Crystal  Case  Functional  Remark  Result
β-Si3N4(0001) with 6.0 OH and 6.0 NH per nm²  reaction O-H* + HfCp2Cl2 → O-Hf(C5H5)2Cl* + HCl (HfCp2Cl2 = dichlorobis(cyclopentadienyl)hafnium), 1.50 nm² cell, gas at 10 Pa  transition-state theory on ωB97M-V//r2SCAN+rVV10  r2SCAN+rVV10 missed its lab check on sticking probabilities; the saddle may be that of another motion; the slab has a lower form  log10 of net reaction events per site per second at 150 °C, disregarding competing reactions 0.2; log10 of net reaction events per site per second at 250 °C, disregarding competing reactions 0.0; log10 of net reaction events per site per second at 350 °C, disregarding competing reactions -0.2; log10 of net reaction events per site per second at 450 °C, disregarding competing reactions -0.3
OH-terminated amorphous SiO2 (4.1 OH nm⁻²)  reaction O-[C3H9Si]* + Ru(EtCp)2 → O-Ru(EtCp)* + [C3H9Si]EtCp (Ru(EtCp)2 = bis(ethylcyclopentadienyl)ruthenium) at a full inhibitor layer of hexamethyldisilazane (bound by SiMe3(NHSiMe3) + H* → SiC3H9* + SiC3H11N; 2.8 per nm²), 1.45 nm² cell, gas at 10 Pa  transition-state theory on ωB97M-V//r2SCAN+rVV10  not checked against measurements; from a constrained structure, not a true saddle; one patch of a glass that a learned potential made; the final products' energy is unknown; the slab has a lower form; with estimated vibrations  log10 of net reaction events per site per second at 150 °C, disregarding competing reactions -47.4; log10 of net reaction events per site per second at 250 °C, disregarding competing reactions -39.0; log10 of net reaction events per site per second at 350 °C, disregarding competing reactions -33.2
OH-terminated amorphous Ta2O5 (4.7 OH nm⁻²)  reaction O-H* + Ru(EtCp)(NC4H4) → O-Ru(NC4H4)* + EtCpH (Ru(EtCp)(NC4H4) = (ethylcyclopentadienyl)(pyrrolyl)ruthenium), 1.27 nm² cell, gas at 10 Pa  transition-state theory on HSE06-D3(BJ)//r2SCAN+rVV10  r2SCAN+rVV10 missed its lab check on sticking probabilities; one patch of a glass that a learned potential made; the product can fall back, so it assumes a further step that takes 1 s; the slab has a lower form; with estimated vibrations  log10 of net reaction events per site per second at 150 °C, disregarding competing reactions -21.0; log10 of net reaction events per site per second at 250 °C, disregarding competing reactions -13.8; log10 of net reaction events per site per second at 350 °C, disregarding competing reactions -8.9; log10 of net reaction events per site per second at 450 °C, disregarding competing reactions -5.8
dimerized Si(100)-(2×1) surface saturated with one Cl atom per dimer atom  reaction SiH4 → SiH3* + H* (opening one of the surface's Si-Si bonds), 1.18 nm² cell, gas at 10 Pa  transition-state theory on rev-vdW-DF2//r2SCAN+rVV10  this method missed its lab check on sticking probabilities; the product can fall back, so it assumes a further step that takes 1 s; with estimated vibrations  log10 of net reaction events per site per second at 150 °C, disregarding competing reactions -23.8; log10 of net reaction events per site per second at 250 °C, disregarding competing reactions -19.0; log10 of net reaction events per site per second at 350 °C, disregarding competing reactions -17.2; log10 of net reaction events per site per second at 450 °C, disregarding competing reactions -16.5
bare Ru(0001)  reaction C5H14NSi* + H2O → SiMe3(NMe2) + OH* at a full inhibitor layer of (dimethylamino)trimethylsilane (bound by SiMe3(NMe2) → SiC5H14N* + ½ H2; 1.9 per nm²), 1.57 nm² cell, gas at 10 Pa  transition-state theory on rev-vdW-DF2//r2SCAN+rVV10  r2SCAN+rVV10 missed its lab check on layers' densities and losses; the loss may only thin the layer  log10 of net reaction events per site per second at 150 °C, disregarding competing reactions -4.2; log10 of net reaction events per site per second at 250 °C, disregarding competing reactions -3.1; log10 of net reaction events per site per second at 350 °C, disregarding competing reactions -2.3; log10 of net reaction events per site per second at 450 °C, disregarding competing reactions -1.7
TiN(100) (clean surface)  reaction MoO2Br2 → MoO2Br* + Br* at a full inhibitor layer of bis(dimethylamino)dimethylsilane (bound by SiMe2(NMe2)2 → SiC4H12N* + C2H6N*; 1.1 per nm²), less one molecule per cell,, 1.78 nm² cell, gas at 10 Pa  transition-state theory on optB88-vdW//r2SCAN+rVV10  not checked against measurements; its electronic state is in doubt; the product can fall back, so it assumes a further step that takes 1 s; with estimated vibrations  log10 of net reaction events per site per second at 250 °C, disregarding competing reactions -4.4; log10 of net reaction events per site per second at 400 °C, disregarding competing reactions -3.2; log10 of net reaction events per site per second at 550 °C, disregarding competing reactions -2.4
bare (110) face of molybdenum  reaction [C4H9S]* + Mo(PhEt)2 → [C4H9S]Mo(PhEt)* + PhEt (Mo(PhEt)2 = bis(ethylbenzene)molybdenum) at a full inhibitor layer of butanethiol (bound by BuSH → C4H9S* + ½ H2; 5.9 per nm²), 1.54 nm² cell, gas at 10 Pa  transition-state theory on r2SCAN+rVV10  not checked against measurements; a structure isn't fully relaxed; from a constrained structure, not a true saddle; its electronic state is in doubt; the final products' energy is unknown; with estimated vibrations  log10 of net reaction events per site per second at 150 °C, disregarding competing reactions -91.6; log10 of net reaction events per site per second at 250 °C, disregarding competing reactions -74.5; log10 of net reaction events per site per second at 350 °C, disregarding competing reactions -62.9
bare (110) face of tungsten  reaction MoO2Cl2 → MoO2Cl* + Cl* at a full inhibitor layer of bis(dimethylamino)dimethylsilane (bound by SiMe2(NMe2)2 → SiC4H12N* + C2H6N*; 1.3 per nm²), 1.48 nm² cell, gas at 10 Pa  transition-state theory on optB88-vdW//r2SCAN+rVV10  not checked against measurements; an upper limit; other bonds change too; with estimated vibrations  log10 of net reaction events per site per second at 250 °C, disregarding competing reactions 4.2; log10 of net reaction events per site per second at 400 °C, disregarding competing reactions 4.2; log10 of net reaction events per site per second at 550 °C, disregarding competing reactions 4.1